Calculated properties

Within PBEsol, triclinic ScAu8Ga2 (010) [P-1] (9.8 Å thin film) is found to have a surface energy per unit area of 1.06 J m-2.
Within BEEF-vdW, tetragonal TiNb2Mo3 (110) [P4/mmm] (9.0 Å thin film) is found to have an electron work function of 4.63 eV.
As measured, Fe2B (I4/mcm) has a work function of 3.3 eV. Within HSE06, tetragonal Fe2B (100) [I4/mcm] (5.0 Å thin film) (remark: doubtful) is found to have an electron work function of 3.16 eV.
monoclinic SO3 [P2_1/c] was studied in HSE06+D3(BJ), where its theoretical widest DOS gap near the Fermi level EF equals 7.439 eV and its theoretical electronic gap between occupied and empty levels equals 7.439 eV.
monoclinic Y4O2I3Br [Cm] was studied in vdW-DF-cx, where its theoretical bandgap equals 0.00 eV.
monoclinic La2NiAgZn (001) [P2_1/m] (6.9 Å thin film) was studied in r2SCAN+rVV10, where its DOS within ~0.2 eV of EF equals 0.846 states/eV per atom.
rhombohedral In2Ga2BAs5 (11-20) [R3m] (6.0 Å thin film) was studied in LDA, where its ionization potential equals 4.73 eV.
Within r2SCAN, ScZrPSe [R3m] is found to have an a of 3.723 Å, a c-axis lattice parameter of 19.70 Å, a D_calc of 5.183 g cm⁻³, a mean nearest-neighbour distance of 2.637 Å and a shortest interatomic contact of 2.572 Å.
Within HSE06, a neutral C antisite on the Ge site (C_Ge) (next to 3 Ge and 1 Si) in trigonal Ge3Si2C [P3m1] (calculated in a cell of 24 atoms) is found to have a DOS within ~0.4 eV of EF of 0.084 states/eV per atom.
Within PBEsol, tetragonal Ca4PtAu (101) [P4/mmm] (16.2 Å thin film) is found to have a surface energy per unit area of 0.50 J m-2.
tetragonal Ni5PtAl2 [I4/mmm] was studied in EAM (force field), where its bulk modulus B equals 127 GPa.
Within r2SCAN, a neutral vacant Zr site (Va_Zr) in cubic YZrZn4 [F-43m] (24 atoms per supercell, pure elements as reference) is found to have an E_f of 0.73 eV.